Calculated properties

Calculations on a Ga monovacancy (V(Ga)) in monoclinic IGZO (space group No. 10) (Ga/Zn row ordering, q = -3) with r2SCAN yield an average partial charge from Bader analysis of 2 gallium atoms 3.3 Å away from the defect center of 1.91 e and an average partial charge from Bader analysis of 2 indium atoms 3.6 Å away from the defect center of 1.92 e.

Calculations on a Ga monovacancy adjacent to a N monovacancy (V(Ga)–V(N)) in wurtzite gallium nitride (charge -2, atom: Ga with 4 N at 1.86 to 1.99 Å, 3.1 Å from the defect) with r2SCAN (remark: the vacancy's electrons may be shared out unevenly) yield a net Bader charge on Ga in the ground state of 1.61 e and a change in Ga Bader charge relative to the perfect crystal of 0.00 e.

With r2SCAN, we obtain for an O monovacancy adjacent to interstitial H (V(O)–H(i)) in β-gallium oxide (charge +1, on the O site with 3 Ga at 1.84 to 1.94 Å, atom: Ga with 5 O at 1.90 to 2.02 Å, 2.1 Å from the defect) (remark: the H fills the vacancy) a net Bader charge on Ga in the ground state of 1.94 e and a change in Ga Bader charge relative to the perfect crystal of -0.06 e.

Calculations on an As monovacancy (V(As)) in cubic gallium arsenide (net charge +1 e) with r2SCAN (remark: the vacancy's electrons may be shared out unevenly) yield an average partial charge from Bader analysis of 2 gallium atoms 2.0 Å away from the defect center of 0.43 e, a Bader charge on a single Ga atom at 2.8 Å from the defect centre of 0.59 e, a Bader charge on a single Ga atom at 2.9 Å from the defect centre of 0.61 e, an average partial charge from Bader analysis of 2 arsenic atoms 3.8 Å away from the defect center of -0.64 e, an average partial charge from Bader analysis of 2 arsenic atoms 3.9 Å away from the defect center of -0.65 e and an average partial charge from Bader analysis of 6 arsenic atoms 4.0 Å away from the defect center of -0.66 e.